DFT results

When VCo3S4 (P-43m) is calculated with SCAN (remark: doubtful: it includes the strain energy of another functional's geometry), the ΔE_f is -0.53 eV atom⁻¹.

When Nb2V4N3 (C2, no. 5) is calculated with PET-OMat-S (machine-learned potential) (remark: without LO-TO splitting), the ω_max(Γ) is 687 cm⁻¹.